DFT results

According to r2SCAN+rVV10, the band of the symmetric C-H stretch of CH3 bonded to Si (the higher in wavenumber of 2 such; 2 modes per cell) at the reacting site after the step SiMe3(NMe2) → SiMe3* + NMe2* on pristine GaN(10-10) (1.0 nm² surface cell) (remark: the product may have lower forms) has a mean length of the stretching bonds of 1.095 Å and a Cartesian force constant between the bond's two atoms (along the bond) of 29.9 eV/Å².

At the DFT-PBEsol level, the band of the antisymmetric Hf-O stretch of O bonded to Hf and Zr (mixed with the Zr-O stretch of O bonded to Hf and Zr; antisymmetric Zr-O stretch of O bonded to Hf and three Zr; 2 modes per cell) at the reacting site after the step O-H* + O-HfCl3* → (O)2HfCl2* + HCl (earlier: HfCl4 binds at O-H and loses Cl as HCl) on hydroxylated monoclinic ZrO2(-111) (bridging OH density 4.5 nm⁻²) (1.3 nm² surface cell) (remark: the product may have lower forms) shows a mean length of the stretching bonds of 1.986 Å.

At the r2SCAN+rVV10 level, the band of the O-H stretch of OH bonded to Ga and Mo (one mode per cell) at the reacting site before the step O-MoO2Cl* + H2O → O-MoO2(OH)* + HCl (earlier: MoO2Cl2 binds at O-H and loses Cl as HCl) on OH-terminated amorphous InGaZnO4 (6.9 OH nm⁻²) (1.2 nm² surface cell) (remark: one small patch, and a learned potential made the glass) shows a mean length of the stretching bonds of 0.962 Å and a Cartesian force constant between the bond's two atoms (along the bond) of 49.9 eV/Å².

At the rev-vdW-DF2 level, the band of the antisymmetric Al-O stretch of OH bonded to Al (one mode per cell) at the reacting site before the step Al-O-H* + HfCl4 → Al-O-HfCl3* + HCl (earlier: AlMe3 monomer binds at O-H and loses Me as CH4, then H2O replaces the grafted group's Me with OH, releasing CH4 (twice)) on α-cristobalite SiO2(101) surface with 4.9 single silanol groups per nm² (1.6 nm² surface cell) shows a mean length of the stretching bonds of 1.736 Å.

At the rev-vdW-DF2 level, the band of the C-C stretch of CH3 bonded to C (mixed with the rock of CH3 bonded to C; the higher in wavenumber of 2 such; one mode per cell) at the reacting site after the step Si-H* + Ru(EtCp)(dmpd) → Si-Ru(EtCp)* + Hdmpd (dmpd = 2,4-dimethylpentadienyl) on hydrogen-terminated silicon (100)-(2×1) with one hydrogen atom at each end of every dimer (1.2 nm² surface cell) (remark: the product may have lower forms) shows a mean length of the stretching bonds of 1.527 Å.

According to rev-vdW-DF2, the band of the symmetric C-H stretch of CH3 bonded to N (5 modes per cell) at the reacting site after the step Hf(NMe2)4 → Hf(NMe2)3* + NMe2* on bare buckled-dimer Ge(100)-p(2×2) surface (1.3 nm² surface cell) (remark: the product may have lower forms) has a mean length of the stretching bonds of 1.108 Å.

According to DFT-PBEsol, the band of the C-H stretch of CH3 bonded to N (the highest in wavenumber of 4 such; 2 modes per cell) at the reacting site after the step Ti(NMe2)4 → Ti(NMe2)3* + NMe2* on bare (0001)-oriented Ru (1.0 nm² surface cell) (remark: the product may have lower forms) has a mean length of the stretching bonds of 1.101 Å.

According to r2SCAN+rVV10, the band of the N-H stretch of hydrogen-bonded NH bonded to two Si (2 modes per cell) at the reacting site before the step O-H* + HfCl4 → O-HfCl3* + HCl on β-Si3N4(0001) with 6.0 OH and 6.0 NH per nm² (1.5 nm² cell) has a mean length of the stretching bonds of 1.021 Å, a Cartesian force constant between the bond's two atoms (along the bond) of 38.4 eV/Å² and a hydrogen-bond length from H to O of 2.20 Å.

At the r2SCAN+rVV10 level, the band of the antisymmetric C-H stretch of CH3 bonded to S (2 modes per cell) at the reacting site after the step OH* + MeSO3H → O3SMe* + H2O on hydroxylated m-HfO2(-111) (2.3 terminal OH and 2.3 μ-OH per nm²) (1.3 nm² surface cell) (remark: the product may have lower forms) shows a mean length of the stretching bonds of 1.089 Å and a Cartesian force constant between the bond's two atoms (along the bond) of 31.4 eV/Å².

According to rev-vdW-DF2, the band of the antisymmetric N-C stretch of CH3 bonded to N (mixed with the rock of CH3 bonded to N; the higher in wavenumber of 2 such; 4 modes per cell) at the reacting site after the step Hf(NMe2)4 → Hf(NMe2)3* + NMe2* on bare Al(111) (1.1 nm² cell) (remark: the product may have lower forms) has a mean length of the stretching bonds of 1.457 Å.

According to rev-vdW-DF2, the band of the W-C stretch of C bonded to three Mo, O and W (one mode per cell) at the reacting site after the step W(CO)6 → W(CO)5* + CO* on bare (110)-oriented Mo (1.1 nm² surface cell) (remark: the product may have lower forms) has a mean length of the stretching bonds of 2.129 Å.

According to r2SCAN+rVV10, the band of the C-H stretch of CH3 bonded to two Rh (the higher in wavenumber of 2 such; one mode per cell) at the reacting site before the step Me* + H* → CH4 (earlier: CH4 dissociates at a bond to H) on bare Rh(111) (1.0 nm² cell) has a mean length of the stretching bonds of 1.095 Å and a Cartesian force constant between the bond's two atoms (along the bond) of 29.8 eV/Å².